Relaxed structures from a DFT study of O on N's site at the perfect basal screw dislocation in AlN (P63mc)

They can include metastable forms and reference structures, such as a clean host or a free molecule. Learned potentials proposed many of the starting structures, and made any amorphous part.

The defect in the dipole's cell (Al288N287O, net moment 1 μB), relaxed in r2SCAN:
576
Lattice="16.2484 -14.9327 1.5532 16.1962 14.9327 -1.5536 0 0 12.4276" pbc="T T T"
N 22.731 7.16 -0.672
Al 10.137 7.749 -0.582
Al 20.938 7.766 -0.49
N 20.94 9.664 -0.462
N 20.941 4.692 -0.392
Al 11.945 5.276 -0.384
N 11.934 7.17 -0.432
N 17.327 7.179 -0.373
Al 15.533 7.766 -0.36
N 15.535 9.66 -0.357
Al 11.942 10.231 -0.434
Al 17.329 10.254 -0.356
N 15.539 4.687 -0.285
Al 17.33 5.284 -0.302
N 17.325 12.15 -0.285
Al 15.532 12.738 -0.255
N 11.928 2.188 -0.167
Al 20.93 2.792 -0.249
N 17.323 2.197 -0.139
Al 15.533 2.789 -0.141
N 15.567 -0.297 0.11
Al 17.354 0.3 0.079
N 20.99 -0.32 0.165
Al 11.959 0.286 0.154
N 3.774 2.2 0.186
Al 29.057 2.789 0.183
Al 15.563 -2.195 0.26
N 10.201 -0.311 0.348
N 25.422 2.158 0.337
N 11.963 -2.801 0.353
Al 20.968 -2.217 0.392
Al 22.739 0.309 0.366
Al 10.177 -2.196 0.498
Al 7.442 2.787 0.522
N 10.163 -5.276 0.617
N 7.439 4.683 0.588
Al 25.451 5.271 0.594
Al 22.758 -4.703 0.662
N 22.746 -2.814 0.663
Al 6.537 -4.675 0.923
N 23.667 4.678 0.947
Al 23.644 7.76 0.856
N 26.395 -5.291 0.96
N 6.523 -2.775 0.956
Al 23.677 2.788 1.011
Al 9.226 5.264 0.96
N 9.218 7.161 0.954
Al 26.416 -2.222 1.103
N 20.025 7.181 1.078
Al 12.839 7.758 1.13
N 12.844 9.65 1.126
Al 20.027 10.252 1.108
N 28.2 -2.812 1.221
Al 4.732 -2.201 1.17
N 9.178 2.184 1.235
N 12.848 4.683 1.195
Al 20.027 5.287 1.159
N 14.634 7.173 1.193
Al 18.23 7.769 1.17
N 18.232 9.664 1.187
Al 14.635 10.246 1.2
N 26.461 -0.337 1.308
Al 6.481 0.323 1.305
N 20.001 2.188 1.34
N 18.234 4.693 1.256
Al 14.639 5.278 1.253
N 14.638 12.141 1.284
Al 18.227 12.738 1.276
N 4.72 -0.303 1.375
N 31.778 -0.296 1.446
Al 28.205 0.285 1.44
N 14.628 2.193 1.428
Al 12.839 2.788 1.372
Al 18.221 2.794 1.391
Al 1.12 0.3 1.465
Al 14.655 0.293 1.644
N 14.65 -12.739 1.674
Al 18.241 -12.136 1.701
N 12.876 -0.304 1.722
N 18.258 -0.299 1.659
Al 20.042 0.299 1.665
N 28.16 2.187 1.73
N 18.256 -10.237 1.843
N 14.662 -2.79 1.829
Al 18.256 -2.197 1.832
Al 4.682 2.805 1.782
N 12.87 -10.248 1.912
Al 14.662 -9.654 1.851
Al 20.047 -9.643 1.933
N 14.657 -7.758 1.914
Al 18.253 -7.164 1.934
N 18.257 -5.269 1.922
Al 14.66 -4.685 1.913
N 20.045 -2.788 1.942
Al 12.868 -2.201 1.877
Al 9.222 0.27 1.894
N 6.436 2.175 1.942
Al 26.383 2.787 1.896
N 20.048 -7.75 2.023
Al 12.861 -7.171 1.982
N 12.867 -5.278 1.994
Al 20.052 -4.685 2.003
N 23.735 -0.306 2.05
N 9.238 -2.781 2.096
N 26.379 4.677 2.102
Al 6.505 5.266 2.132
N 9.243 -7.763 2.163
N 23.682 -5.285 2.231
Al 9.249 -4.682 2.186
Al 23.684 -2.196 2.22
Al 23.673 -7.183 2.252
N 22.728 7.172 2.434
N 7.455 -5.269 2.45
Al 25.474 -4.696 2.495
Al 7.456 -2.191 2.498
Al 22.728 5.272 2.508
Al 10.134 7.755 2.523
N 25.465 -2.798 2.602
N 10.156 4.678 2.559
Al 20.934 7.767 2.614
N 20.939 9.665 2.643
N 3.822 -2.785 2.724
N 7.503 -0.296 2.709
N 22.66 2.174 2.684
N 20.931 4.703 2.713
Al 11.943 5.277 2.723
N 11.93 7.172 2.675
N 17.327 7.179 2.732
Al 15.533 7.766 2.746
Al 11.935 10.237 2.671
Al 17.329 10.253 2.75
Al 29.095 -2.203 2.803
Al 25.439 0.262 2.843
Al 10.152 2.792 2.777
N 15.537 4.687 2.821
Al 17.329 5.285 2.801
N 15.536 9.66 2.752
N 17.326 12.149 2.822
N 11.927 2.187 2.939
Al 20.905 2.805 2.851
Al 15.534 12.738 2.854
N 2.026 -0.295 2.993
N 29.109 -0.308 2.971
Al 3.807 0.309 2.978
Al 30.883 0.295 3.025
N 17.315 2.197 2.967
Al 15.527 2.79 2.964
N 17.343 -12.735 3.231
Al 15.554 -12.142 3.244
N 15.558 -0.298 3.216
Al 17.343 0.3 3.184
N 20.941 -0.305 3.279
Al 11.959 0.286 3.26
N 3.774 2.2 3.294
Al 29.067 2.793 3.295
N 15.563 -10.244 3.39
Al 17.354 -9.648 3.404
N 17.351 -2.785 3.392
Al 15.559 -2.196 3.367
Al 22.699 0.331 3.402
N 25.405 2.185 3.432
N 20.956 -10.23 3.486
Al 11.969 -9.653 3.493
N 11.955 -7.757 3.544
N 17.353 -7.753 3.478
Al 15.558 -7.167 3.468
N 15.56 -5.272 3.468
Al 17.354 -4.681 3.466
N 11.964 -2.799 3.459
Al 20.955 -2.204 3.498
N 10.2 -0.31 3.454
Al 20.959 -7.17 3.595
N 20.963 -5.273 3.574
Al 11.961 -4.691 3.555
Al 10.178 -2.196 3.604
Al 7.442 2.787 3.631
Al 10.159 -7.168 3.699
N 10.164 -5.271 3.724
N 22.739 -2.79 3.74
N 7.44 4.683 3.696
Al 25.451 5.277 3.698
N 22.752 -7.768 3.778
Al 22.758 -4.684 3.754
Al 6.536 -4.674 4.029
N 23.662 4.695 4.048
Al 23.645 7.768 3.963
N 26.388 -5.281 4.063
N 6.523 -2.775 4.063
Al 23.665 2.803 4.094
Al 9.226 5.268 4.066
N 9.216 7.167 4.059
Al 26.402 -2.196 4.198
N 20.021 7.187 4.184
Al 12.837 7.762 4.236
N 12.84 9.655 4.23
Al 20.026 10.254 4.214
N 28.187 -2.803 4.325
Al 4.732 -2.2 4.277
N 9.178 2.184 4.343
N 12.845 4.685 4.302
Al 20.018 5.295 4.265
N 14.631 7.175 4.3
Al 18.227 7.772 4.277
N 18.231 9.666 4.294
Al 14.632 10.249 4.306
N 26.426 -0.312 4.375
Al 6.481 0.323 4.412
N 19.986 2.204 4.444
N 18.226 4.699 4.362
Al 14.636 5.28 4.359
N 14.632 12.145 4.39
Al 18.227 12.739 4.383
N 4.72 -0.303 4.482
Al 28.183 0.29 4.534
N 14.622 2.193 4.534
Al 12.836 2.79 4.479
Al 18.207 2.801 4.497
N 31.784 -0.297 4.559
Al 1.123 0.301 4.575
N 14.658 -12.737 4.784
Al 18.242 -12.135 4.808
N 12.872 -0.305 4.829
N 18.238 -0.296 4.767
Al 14.649 0.293 4.751
Al 20.013 0.315 4.767
N 28.152 2.193 4.831
N 14.66 -2.79 4.938
Al 18.25 -2.195 4.939
Al 4.683 2.807 4.89
N 12.875 -10.245 5.02
N 18.256 -10.237 4.95
Al 14.666 -9.652 4.96
Al 20.048 -9.642 5.04
N 14.659 -7.756 5.022
Al 18.254 -7.163 5.041
N 18.256 -5.269 5.029
Al 14.66 -4.685 5.021
N 20.039 -2.785 5.049
Al 12.867 -2.2 4.985
N 23.729 -0.304 5.046
Al 9.223 0.269 5.001
N 6.436 2.175 5.05
Al 26.373 2.794 4.991
N 20.048 -7.749 5.131
Al 12.863 -7.169 5.09
N 12.867 -5.276 5.102
Al 20.051 -4.682 5.108
N 9.239 -2.778 5.203
N 26.379 4.685 5.205
Al 6.506 5.272 5.239
N 9.243 -7.757 5.267
N 23.678 -5.271 5.331
Al 9.25 -4.678 5.293
Al 23.676 -2.194 5.296
Al 23.671 -7.173 5.356
N 22.724 7.185 5.538
N 7.456 -5.263 5.556
Al 25.471 -4.681 5.598
Al 7.456 -2.191 5.605
Al 22.724 5.291 5.608
Al 10.132 7.761 5.627
N 25.458 -2.781 5.702
N 22.654 2.186 5.741
N 10.156 4.68 5.665
Al 20.931 7.775 5.719
N 20.937 9.67 5.749
N 3.822 -2.783 5.83
N 7.503 -0.296 5.817
N 20.928 4.715 5.818
Al 11.942 5.279 5.83
N 11.928 7.175 5.782
N 17.324 7.184 5.838
Al 11.932 10.243 5.776
Al 29.088 -2.197 5.906
Al 25.43 0.271 5.93
Al 10.152 2.793 5.885
Al 20.897 2.819 5.949
N 15.532 4.69 5.927
Al 17.322 5.29 5.907
Al 15.53 7.769 5.852
N 15.534 9.663 5.857
Al 17.327 10.256 5.856
N 17.324 12.151 5.928
N 11.928 2.188 6.048
Al 15.531 12.74 5.959
N 2.026 -0.295 6.102
N 29.094 -0.302 6.07
Al 3.808 0.309 6.086
Al 30.873 0.297 6.128
N 17.303 2.2 6.071
Al 15.519 2.793 6.071
N 17.345 -12.734 6.339
N 15.549 -0.298 6.323
Al 17.327 0.302 6.29
Al 15.558 -12.14 6.353
N 20.93 -0.292 6.365
Al 11.959 0.286 6.369
Al 22.688 0.343 6.398
N 3.775 2.2 6.401
Al 29.063 2.795 6.397
N 15.565 -10.242 6.498
Al 17.356 -9.647 6.512
N 17.35 -2.785 6.502
Al 15.557 -2.196 6.476
N 25.393 2.194 6.525
N 20.957 -10.227 6.594
Al 11.969 -9.65 6.599
N 17.354 -7.751 6.587
Al 15.559 -7.165 6.577
N 15.561 -5.271 6.576
Al 17.355 -4.68 6.573
N 11.965 -2.798 6.568
Al 20.952 -2.194 6.599
N 10.201 -0.31 6.562
N 11.956 -7.754 6.651
Al 20.959 -7.165 6.702
N 20.963 -5.268 6.68
Al 11.962 -4.69 6.663
Al 10.177 -2.196 6.713
Al 7.442 2.788 6.737
Al 10.16 -7.164 6.805
N 10.165 -5.268 6.83
N 22.736 -2.778 6.837
N 7.439 4.684 6.802
Al 25.452 5.288 6.799
N 22.753 -7.76 6.884
Al 22.755 -4.674 6.856
Al 6.536 -4.674 7.137
N 23.665 4.718 7.136
Al 23.642 7.761 7.075
N 26.384 -5.273 7.165
N 6.523 -2.774 7.17
Al 23.652 2.837 7.153
Al 9.224 5.27 7.171
N 9.213 7.17 7.162
Al 26.397 -2.182 7.299
N 20.018 7.198 7.289
Al 12.837 7.764 7.342
N 12.841 9.657 7.334
Al 20.026 10.252 7.323
N 28.181 -2.797 7.429
Al 4.732 -2.201 7.385
N 9.178 2.185 7.45
N 12.847 4.685 7.409
Al 20.01 5.31 7.367
N 14.632 7.177 7.407
Al 18.224 7.776 7.384
N 18.229 9.669 7.401
Al 14.632 10.251 7.412
N 26.412 -0.298 7.477
Al 6.482 0.322 7.519
N 19.966 2.213 7.536
N 18.221 4.705 7.466
Al 14.637 5.281 7.468
N 14.63 12.147 7.495
Al 18.226 12.739 7.49
N 4.721 -0.303 7.589
Al 28.172 0.295 7.635
N 14.626 2.195 7.646
Al 12.838 2.79 7.588
Al 18.194 2.808 7.597
N 31.777 -0.295 7.664
Al 1.119 0.301 7.681
N 14.654 -12.736 7.888
Al 18.243 -12.134 7.917
N 12.874 -0.304 7.939
N 18.227 -0.296 7.866
Al 14.652 0.294 7.863
Al 19.989 0.325 7.85
N 28.149 2.196 7.933
N 14.661 -2.788 8.047
Al 18.254 -2.194 8.046
N 23.711 -0.282 8.049
Al 4.683 2.807 7.997
N 12.874 -10.243 8.127
N 18.258 -10.235 8.058
Al 14.665 -9.651 8.067
Al 20.049 -9.638 8.148
N 14.659 -7.755 8.129
Al 18.255 -7.16 8.149
N 18.26 -5.264 8.137
Al 14.66 -4.684 8.129
Al 12.868 -2.2 8.094
Al 9.223 0.27 8.109
Al 26.371 2.803 8.084
N 20.051 -7.744 8.24
Al 12.863 -7.168 8.198
N 12.867 -5.276 8.21
Al 20.056 -4.674 8.215
N 20.05 -2.778 8.158
N 6.437 2.175 8.156
N 9.239 -2.781 8.311
N 26.374 4.69 8.306
Al 6.506 5.272 8.344
N 9.244 -7.749 8.372
N 23.676 -5.255 8.44
Al 9.248 -4.682 8.402
Al 23.673 -2.164 8.39
Al 23.67 -7.163 8.463
N 7.454 -5.267 8.666
Al 25.471 -4.673 8.701
Al 7.456 -2.192 8.713
N 22.62 2.311 8.74
Al 22.726 5.25 8.726
N 22.727 7.162 8.652
Al 10.135 7.756 8.729
N 25.453 -2.769 8.803
N 10.156 4.682 8.771
Al 20.934 7.762 8.831
N 3.821 -2.784 8.938
N 7.503 -0.296 8.924
N 20.906 4.742 8.923
Al 11.944 5.278 8.936
N 11.931 7.173 8.887
N 17.327 7.184 8.948
N 20.938 9.663 8.858
Al 11.936 10.243 8.881
Al 29.086 -2.196 9.008
Al 25.393 0.311 9.028
Al 10.152 2.794 8.992
Al 20.868 2.862 9.028
N 15.538 4.689 9.036
Al 17.328 5.289 9.019
Al 15.532 7.768 8.96
N 15.534 9.663 8.963
Al 17.327 10.256 8.964
N 17.323 12.151 9.036
Al 15.531 12.739 9.065
N 2.025 -0.295 9.207
N 29.084 -0.3 9.173
Al 3.807 0.309 9.192
Al 30.867 0.296 9.234
N 11.927 2.188 9.156
N 17.32 2.201 9.187
Al 15.529 2.791 9.183
Al 22.607 0.493 9.293
N 17.342 -12.733 9.446
N 15.562 -0.296 9.435
N 20.916 -0.281 9.43
Al 17.347 0.303 9.406
Al 15.553 -12.141 9.46
Al 11.959 0.287 9.476
N 3.774 2.2 9.507
Al 29.054 2.791 9.504
N 15.564 -10.243 9.605
Al 17.355 -9.647 9.618
N 17.355 -2.779 9.611
Al 15.561 -2.194 9.584
N 25.418 2.206 9.62
N 20.958 -10.228 9.7
Al 11.966 -9.651 9.706
N 17.354 -7.751 9.693
Al 15.559 -7.165 9.684
N 15.563 -5.27 9.683
Al 17.357 -4.676 9.681
N 11.964 -2.8 9.675
Al 20.97 -2.173 9.706
N 10.201 -0.311 9.67
N 11.955 -7.755 9.758
Al 20.964 -7.158 9.808
N 20.977 -5.254 9.787
Al 11.96 -4.693 9.77
Al 10.177 -2.197 9.82
Al 7.442 2.788 9.843
Al 10.156 -7.174 9.917
N 10.163 -5.274 9.941
N 7.44 4.685 9.908
Al 25.433 5.25 9.912
N 22.754 -7.76 9.989
Al 22.767 -4.65 9.969
N 22.778 -2.718 9.979
Al 6.535 -4.676 10.245
Al 23.642 7.758 10.178
N 26.391 -5.282 10.262
N 6.522 -2.775 10.278
Al 23.643 2.686 10.282
N 23.651 4.634 10.265
Al 9.225 5.27 10.278
N 9.216 7.172 10.27
Al 26.395 -2.197 10.404
N 20.022 7.191 10.406
Al 12.838 7.761 10.448
N 12.841 9.654 10.44
Al 20.028 10.25 10.43
N 28.184 -2.795 10.533
Al 4.732 -2.201 10.492
N 12.848 4.684 10.515
Al 20.021 5.3 10.491
N 14.633 7.175 10.514
Al 18.228 7.773 10.494
N 18.23 9.667 10.508
Al 14.634 10.249 10.519
N 26.377 -0.304 10.585
Al 6.481 0.323 10.625
N 9.178 2.185 10.556
N 18.232 4.697 10.579
Al 14.639 5.279 10.575
N 14.633 12.144 10.603
Al 18.227 12.738 10.597
N 4.72 -0.303 10.696
Al 28.163 0.287 10.737
N 20.021 2.211 10.653
Al 12.84 2.789 10.694
Al 18.227 2.798 10.714
N 31.776 -0.296 10.767
Al 1.118 0.3 10.786
N 14.628 2.194 10.752
N 14.648 -12.736 10.995
Al 18.241 -12.135 11.023
N 12.876 -0.304 11.045
N 18.275 -0.288 10.983
Al 14.655 0.294 10.969
Al 20.067 0.32 10.978
N 28.142 2.186 11.045
Al 4.682 2.807 11.103
N 12.869 -10.247 11.234
N 18.257 -10.236 11.164
Al 14.661 -9.654 11.173
N 14.658 -7.757 11.236
N 18.262 -5.265 11.242
Al 14.66 -4.684 11.235
N 14.661 -2.789 11.153
Al 12.868 -2.201 11.2
Al 18.265 -2.188 11.152
Al 9.222 0.27 11.215
Al 26.361 2.788 11.2
Al 20.048 -9.64 11.252
N 20.05 -7.746 11.341
Al 12.862 -7.17 11.305
Al 18.255 -7.161 11.254
N 12.867 -5.277 11.317
Al 20.057 -4.676 11.321
N 20.057 -2.777 11.257
N 6.436 2.176 11.262
N 9.238 -2.781 11.418
N 26.371 4.674 11.424
N 9.236 -7.774 11.483
N 23.682 -5.261 11.545
Al 9.248 -4.681 11.508
Al 6.505 5.27 11.451
Al 23.67 -7.17 11.566
Al 23.728 -2.283 11.599
N 7.454 -5.27 11.772
Al 25.493 -4.714 11.814
Al 7.455 -2.191 11.819
O 23.95 -0.513 11.81
Al 22.738 5.254 11.824
N 25.505 -2.832 11.92
N 10.156 4.68 11.877
N 3.822 -2.786 12.045
N 7.503 -0.296 12.031
N 22.68 2.115 12.041
Al 29.089 -2.201 12.118
Al 10.152 2.793 12.097
Al 25.539 0.257 12.228
N 2.025 -0.296 12.313
N 29.087 -0.304 12.276
Al 3.807 0.309 12.298
Al 30.87 0.294 12.338
N 17.341 -12.734 12.551
Al 15.552 -12.142 12.565
N 15.563 -10.244 12.711
Al 17.354 -9.648 12.724
N 17.357 -2.783 12.711
N 20.957 -10.227 12.806
Al 11.962 -9.656 12.813
N 17.354 -7.752 12.798
Al 15.558 -7.167 12.789
N 15.563 -5.271 12.789
Al 17.357 -4.679 12.785
N 11.952 -7.759 12.864
Al 20.957 -7.17 12.915
N 20.962 -5.273 12.894
Al 11.96 -4.693 12.876
Al 10.155 -7.176 13.018
N 22.754 -7.762 13.094
